Simulation summary

1. AlGa₂InO₆ (R3̄), neutral v_Al defect, 40-atom host supercell, chemical potentials taken from the elemental phases: MACE-MPA-0+D3(BJ) (machine-learned potential) E_form 11.99 eV
2. PdBi₂ (Pa3̄), neutral Bi_Pd defect, bismuth-rich, 24 atoms/cell: r2SCAN (remark: doubtful) E_form 0.99 eV
3. Si₄C₃Ge (Pmn2₁), neutral v_Si defect (next to 3 C and 1 Ge), 32-atom host supercell, chemical potentials taken from the elemental phases: PBEsol E_form 0.50 eV
4. Bi₂Pd₉Pt (P4/mmm), neutral v_Pd defect (site 3 of 4), 24-atom host supercell, chemical potentials taken from the elemental phases: r2SCAN E_form 0.60 eV
5. Sn₂Hf₃S₅Se₅ (P3m1), neutral v_Se defect (site 3 of 5), 45-atom host supercell, chemical potentials taken from the elemental phases: r2SCAN+rVV10 E_form 3.90 eV
6. Ga₃In₄PAs₆ (P1), neutral Asᵢ defect, 28-atom host supercell, chemical potentials taken from the elemental phases: PBEsol E_form 2.44 eV
7. MnAu2Ga (Fm-3m), neutral Mn-on-Au antisite, 32-atom cell, from the pure elements: r2SCAN E_form 0.29 eV
8. Al₄Ga₃P₃Sb₄ (Cm), neutral v_Sb defect (site 1 of 4), 42-atom host supercell, chemical potentials taken from the elemental phases: BLYP (remark: doubtful: it includes the strain energy of another functional's geometry) E_form 1.85 eV